Computed values

polar orthorhombic ZrO2 (space group 29) with a cation-site Sn fraction of 6.25%, (001)-oriented film at +2% epitaxial strain, biaxial, one Zr30Sn2O64 special quasirandom structure, uniform switching through the Pbcm phase, oxygen ions passing through the cation planes
functional: PBEsol
remark: not checked against measurements
switching barrier: 146.7 meV per formula unit
energy of the reversed state relative to the start, with the dopants left in place: 0.3 meV per formula unit
spontaneous polarization (half the charge switched along c): 73.3 μC/cm²

Ta(110) bearing 4.9 terrace Cl per nm², etch step *TaCl2 + *Cl → TaCl3(g) (the Ta is an adatom, and takes Cl from the terrace), surface unit cell of 1.23 nm²
functional: RPBE//r²SCAN+rVV10
remark: not checked against measurements; a higher saddle may lie on the way; the product is barely a minimum
reverse barrier (from the adsorbed products): 0.04 eV

low-cristobalite SiO2(101) (single-silanol coverage: 4.9 nm⁻²), band of the Si-O stretch of OH bonded to Ru and Si (one mode per cell) at the reacting site after the step O-Ru(C5H5)* + H2O → O-Ru(OH)* + CpH (earlier: RuCp2 binds at O-H and loses Cp as CpH), 1.6 nm² supercell
functional: r²SCAN+rVV10
remark: not checked against measurements; the product may have lower forms
infrared intensity (per cell, field normal to the surface): 10 km/mol

clean (001) surface of monoclinic HfO2, ordered monolayer of the phosphonic acid C6H2F5O3P (R-PO(OH)2 → RPO3H* + H*, R = pentafluorophenyl, H* on a surface anion), areal density 3.79 nm⁻², 2-molecule supercell
functional: rev-vdW-DF2
remark: this kind of calculation missed its lab check; protons moved, so the layer isn't quite the equation's product; includes a rearrangement of the surface
monolayer thickness (from the uncoated surface's top atom to the molecules', not counting H): 6.6 Å

Si0.5Ge0.5(100)-(2×1) slab whose dimer atoms each carry one H, surface Si atom (bonded to Si and 2 Ge, and to O of the adsorbate; level with the adsorbate-free surface's top heavy atom) beside reacted HCHO (turned into CH3O (with H from the slab, on Si)), adsorption density 0.82 nm⁻²
functional: HSE06 ΔSCF on r²SCAN+rVV10 geometries
remark: one random arrangement of the alloy; other products may be lower
core-level Si 2p3/2 binding energy (from the vacuum level of the adsorbate-free surface, calibrated to one measured line): 104.78 eV
core-level Si 2p3/2 binding-energy shift (relative to the substrate's own line): 0.78 eV

non-crystalline In-Ga oxide of metal composition In:Ga = 3:1, O atom (bonded to 2 In and 2 Ga at 2.00 to 2.16 Å), undefected host, quenched structure no. 6
functional: r2SCAN
remark: such values missed their lab check; a learned potential made the glass
quadrupole coupling C_Q of ¹⁷O: -1.63 MHz
field-gradient asymmetry η: 0.80

a-In–Ga–Zn–O with cation ratio In:Ga:Zn = 2:1:3, Zn atom (bonded to 5 O; 3.39 Å from the defect) at an O vacancy holding one H (charge +1; as H on metal; the missing O was bonded to 1 In and 2 Zn; nearest metals Zn at 1.8 Å, In at 2.0 Å, Zn at 2.6 Å, Zn at 3.4 Å and Zn at 3.4 Å)
functional: HSE06 on r²SCAN geometries
remark: such values missed their lab check; a learned potential made the glass
quadrupole coupling C_Q of ⁶⁷Zn: 11.3 MHz

wurtzite GaN with Mg on 8.33% of the cation sites and Zr on 8.33% of the cation sites, (0001) film at +2% biaxial strain, one quasi-random Ga40Mg4Zr4N48 cell, uniform polarization reversal through the layered hexagonal structure
functional: HSE06 on r²SCAN+rVV10 geometries
remark: not checked against measurements
switching barrier: 346.0 meV per formula unit

otherwise clean Si(001)-2×1, reaction CH3* → CH2* + H* (decomposition of an adsorbed fragment; the group's H moves to a surface Si atom that is bonded to its site, and its C atom bonds to a surface Si atom that is bonded to its site) at neighbouring atoms of two dimers in one row (Si-CH3 and Si-H), 2.36 nm² cell
functional: r²SCAN+rVV10
remark: its k-points omit Γ, so the gap may be too wide
highest occupied level of the slab (before the step, relative to vacuum): -5.12 eV
lowest unoccupied level of the slab (before the step, relative to vacuum): -4.57 eV

non-crystalline Ga-Zn oxide of metal composition Ga:Zn = 1:5, Ga atom (bonded to 4 O; 2.86 Å from the defect) at an O vacancy holding one H (charge -1; as H on metal; the missing O was bonded to 2 Ga and 1 Zn; nearest metals Ga at 1.6 Å, Zn at 2.0 Å, Ga at 2.9 Å, Zn at 3.0 Å and Zn at 3.3 Å)
functional: HSE06 on r²SCAN geometries
remark: such values missed their lab check; a learned potential made the glass; metals trap two of the electrons, and in HSE06 such forms are almost never as stable as charge +1; the sign means little, as η is near 1
quadrupole coupling C_Q of ⁷¹Ga: -24.5 MHz

Al(CH3)3 adsorbed on Al-terminated RuAl(100) precovered with 2.5 Me-amd per nm², 1.61 nm² cell, Me-amd: N,N'-dimethylacetamidinate
functional: optB88-vdW//rev-vdW-DF2
remark: the same calculation in rev-vdW-DF2 missed its lab check on clean surfaces
adsorption energy (negative if bound): -1.08 eV

transition structure for gas-phase ligand exchange, W(CH3)6 + SiH3N(CH3)2 → W(N(CH3)2)(CH3)5 + SiH3CH3, singlet-state reaction
functional: ωB97X-D3(BJ)
Si-C distance (forming bond): 2.13 Å
Si-C Mayer bond order (forming bond): 0.68